Crystal & Space group & Method & Remark & Magnetic moment per atom [μB/atom] \\
\hline
GeScSi & Cmcm, orthorhombic & DFT (PBEsol) & - & 0.0 \\
CaGaPd$_2$ & Fm$\bar{3}$m, cubic & DFT (PBEsol) & - & 0.0 \\
F$_5$H$_4$Na$_9$ & Immm, orthorhombic & HSE06+D3 & - & 0.0 \\
NaCd2SbTe & P-3m1 & r2SCAN meta-GGA & - & 0.0 \\
BiKRh & P4/nmm, tetragonal & r2SCAN meta-GGA & - & 0.0 \\
TiBe2 & Fd-3m & DFT (PBE) & - & 0.4 \\
H$_4$IrMg & P4/mmm, tetragonal & r2SCAN meta-GGA & the magnetic order is undecided & 0.1 \\
AgSn$_3$Zr$_5$ & P6$_3$/mcm, hexagonal & r2SCAN meta-GGA & - & 0.0 \\